{"compound": "SnBe2SiAs4", "space_group": "I-4, tetragonal", "system": "electrons", "method": "HSE06 + spin-orbit coupling", "peak relaxation-time-normalized power factor at 300 K [×10¹⁰ W/(m K² s)]": 7.9, "peak relaxation-time-normalized power factor at 600 K [×10¹⁰ W/(m K² s)]": 31, "peak relaxation-time-normalized power factor at 900 K [×10¹⁰ W/(m K² s)]": 65}
{"compound": "Mg2GeSe4", "space_group": "Pnma", "method": "r2SCAN meta-GGA", "frequency of the highest polar LO mode [cm⁻¹]": 320}
{"compound": "C4H4O4N2", "space_group": "P21/c, monoclinic", "method": "r²SCAN+rVV10", "mean C on-site force constant [N/m]": 799, "mean H on-site force constant [N/m]": 231, "mean O on-site force constant [N/m]": 401, "mean N on-site force constant [N/m]": 890}
{"compound": "CrAgTeO6", "space_group": "Cc, monoclinic", "system": "at T = 300 K", "method": "r2SCAN meta-GGA", "median group velocity of heat-carrying phonons along the direction of highest thermal conductivity [km/s]": 2.1, "median τ_ph (heat carriers, highest-κ direction) [ps]": 9.7}
{"compound": "CdZn3Se4", "space_group": "P-4m2", "system": "holes", "method": "r²SCAN + spin-orbit coupling", "Seebeck coefficient at 900 K and a carrier concentration of 1e+18 cm⁻³ [μV K⁻¹]": 670, "Seebeck coefficient at 900 K and a carrier concentration of 1e+19 cm⁻³ [μV K⁻¹]": 472, "Seebeck coefficient at 900 K and a carrier concentration of 1e+20 cm⁻³ [μV K⁻¹]": 280, "Seebeck coefficient at 900 K and a carrier concentration of 1e+21 cm⁻³ [μV K⁻¹]": 118}
{"compound": "pyrite-type PbO2", "space_group": "Pa-3", "method": "r²SCAN + spin-orbit coupling", "remark": "The undoped crystal's own electrons and holes change the coefficient by 10 μV/K or more up to 10²¹ per cm³ at 300 K, up to 10²¹ at 600 K and up to 10²¹ at 900 K, and the second set's often at heavier doping and lower temperature too. Those values, of which some even have their sign reversed, hang on the overlap, and on giving electrons and holes the same relaxation time. r2SCAN can close a real gap. HSE06 gives these bands no gap", "thermopower S (undoped, T = 300 K) [μV K⁻¹]": 12, "thermopower S (undoped, T = 600 K) [μV K⁻¹]": -22, "thermopower S (undoped, T = 900 K) [μV K⁻¹]": -42}
{"compound": "BeGeAsP", "space_group": "I212121, orthorhombic", "system": "holes", "method": "HSE06 + spin-orbit coupling", "largest ratio of power factor to scattering time at 300 K with a thermopower of at least 100 μV/K in magnitude [×10¹⁰ W/(m K² s)]": 7.8, "largest ratio of power factor to scattering time at 600 K with a thermopower of at least 100 μV/K in magnitude [×10¹⁰ W/(m K² s)]": 32}
{"compound": "SnAg3P7", "space_group": "P21/m, monoclinic", "system": "at T = 300 K", "method": "r2SCAN meta-GGA", "third-order force as a percentage of the second-order force for classical thermal displacements": 18, "percentage of the inverse lifetime of heat-carrying phonons due to four-phonon collisions": 10, "wave-like tunneling share of κ_L in percent": 4}
{"compound": "IrLaSi", "space_group": "P213, cubic", "method": "PBEsol + spin-orbit coupling", "median phonon energy weighted by contribution to the resistivity at 77 K [meV]": 7.7}
{"compound": "Sm2BaS4", "space_group": "Pnma, orthorhombic", "system": "at T = 300 K", "method": "r²SCAN+rVV10", "Λ_median of heat-carrying phonons [nm]": 33, "median phonon group velocity (heat-carrying modes) [km/s]": 2.2, "median phonon scattering time for heat-carrying modes [ps]": 14}
{"compound": "GaCsHP3O10", "space_group": "C2, monoclinic", "method": "r2SCAN meta-GGA", "theoretical direct band gap [eV]": 5.76}
{"compound": "AlZnON", "space_group": "Pmc21, orthorhombic", "system": "at T = 600 K", "method": "r2SCAN meta-GGA", "50% quantile of the κ_L-weighted phonon frequency distribution [cm⁻¹]": 75, "90% quantile of the κ_L-weighted phonon frequency distribution [cm⁻¹]": 350}
{"compound": "La2OC2N4", "space_group": "C2/c, monoclinic", "method": "r2SCAN meta-GGA", "square root of the a-axis mean-square displacement of O at 298 K [Å]": 0.089, "√⟨u_b²⟩ of O at 298 K [Å]": 0.091, "rms thermal displacement of O atoms parallel to c at 298 K [Å]": 0.088, "square root of the a-axis mean-square displacement of N at 298 K [Å]": 0.101, "√⟨u_b²⟩ of N at 298 K [Å]": 0.103, "rms thermal displacement of N atoms parallel to c at 298 K [Å]": 0.110}
{"compound": "ZrEuS3", "space_group": "Pnma, orthorhombic", "method": "r2SCAN meta-GGA", "mean Eu on-site force constant [N/m]": 73, "mean Zr on-site force constant [N/m]": 150, "mean S on-site force constant [N/m]": 106}
{"compound": "CrScLa2S6", "space_group": "P21/c, monoclinic", "system": "at T = 600 K", "method": "r2SCAN meta-GGA", "lattice thermal conductivity [W/(m·K)]": 1.5, "κ_L (isotopically pure) [W/(m·K)]": 1.5, "κ_L at 100 nm grain size [W/(m·K)]": 1.3, "lattice thermal diffusivity [mm²/s]": 0.80, "isochoric heat capacity Cv [MJ/(m³ K)]": 1.87, "heat-capacity-weighted relative anharmonic linewidth (% of phonon frequency)": 4.1}
{"compound": "MgPtAu2O4", "space_group": "P2/m", "system": "electrons", "method": "HSE06 + spin-orbit coupling", "largest ratio of power factor to scattering time at 300 K with a thermopower of at least 100 μV/K in magnitude [×10¹⁰ W/(m K² s)]": 9.7}
{"compound": "A15 Mo3Ge", "method": "r2SCAN meta-GGA", "median phonon energy weighted by contribution to the resistivity at 77 K [meV]": 21}
{"compound": "LiMoO6P", "space_group": "P21/c, monoclinic", "method": "r2SCAN meta-GGA", "square root of the a-axis mean-square displacement of Li at 298 K [Å]": 0.208, "√⟨u_b²⟩ of Li at 298 K [Å]": 0.162, "rms thermal displacement of Li atoms parallel to c at 298 K [Å]": 0.131, "square root of the a-axis mean-square displacement of Mo at 298 K [Å]": 0.068, "√⟨u_b²⟩ of Mo at 298 K [Å]": 0.081, "rms thermal displacement of Mo atoms parallel to c at 298 K [Å]": 0.077}
{"compound": "PbMgNa2", "space_group": "P63/mmc, hexagonal", "method": "r2SCAN meta-GGA", "rms vibrational amplitude of sodium along a single axis at T = 0 K [Å]": 0.079, "rms vibrational amplitude of magnesium along a single axis at T = 0 K [Å]": 0.069, "rms vibrational amplitude of lead along a single axis at T = 0 K [Å]": 0.039}
{"compound": "RhSbSe4", "space_group": "C2/m, monoclinic", "method": "r²SCAN+rVV10", "atomic volume [A^3/atom]": 23.6}
{"compound": "D019 WIr3", "space_group": "P63/mmc", "method": "PBEsol + spin-orbit coupling", "ħω_p [eV]": 4.6, "⟨v_F²⟩^(1/2) [×10⁶ m/s]": 0.46, "N(E_F) for both spins [per eV per atom]": 0.54, "electron-phonon coupling strength": 0.36, "transport electron-phonon coupling constant": 0.37, "energy below which phonons contribute 50% of the transport coupling constant λ_tr [meV]": 19}
{"compound": "Ti3Ca4O10", "space_group": "Pbca, orthorhombic", "method": "r2SCAN meta-GGA", "strongest infrared line wavenumber [cm⁻¹]": 116, "maximum IR mode intensity [km/mol]": 2847, "total IR intensity [km/mol]": 28640, "frequency of the highest polar LO mode [cm⁻¹]": 801}
{"compound": "NiMgP2O7", "space_group": "C2, monoclinic", "method": "r²SCAN+U", "net magnetization [μB per atom]": 0.00}
{"compound": "ScHBrCl", "space_group": "P63mc, hexagonal", "system": "at T = 600 K", "method": "r²SCAN+rVV10", "lattice thermal conductivity [W/(m·K)]": 4.5, "κ_L (isotopically pure) [W/(m·K)]": 4.6, "κ_L at 100 nm grain size [W/(m·K)]": 3.7, "lattice thermal diffusivity [mm²/s]": 2.2, "isochoric heat capacity Cv [MJ/(m³ K)]": 2.02, "heat-capacity-weighted relative anharmonic linewidth (% of phonon frequency)": 3.3}